DFT results

Formula, Symmetry, Case, Method, Remark, [001] migration barrier ΔE_mig without zero-point vibrational energy (ZPVE) [eV], Diffusion barrier along [001] with r2SCAN zero-point correction [eV]
CuAl2, I4/mcm, P migration by the interstitial mechanism, r2SCAN+rVV10 on rescaled r2SCAN geometries, not checked against measurements, 0.49, 0.47
Ti2N, P42/mnm, "C migration by the interstitial mechanism, at rest C takes a site of N and pushes that atom out", RPBE on rescaled r2SCAN geometries, "not checked against measurements; the lowest interstitial has a host atom off its site, which may take a high barrier to reach; in the undisturbed crystal it would dissolve less, bind to vacancies much more strongly and perhaps move faster; reaching this path from the most stable site may cost more", 0.82, 0.80
Ru, P63/mmc, diffusion of interstitial F, RPBE on rescaled r2SCAN geometries, not checked against measurements; reaching this path from the most stable site may cost more, 0.46, 0.45
Pd2Si, P-62m, O migration by the interstitial mechanism, RPBE on rescaled r2SCAN geometries, not checked against measurements; reaching this path from the most stable site may cost more, 0.95, 0.95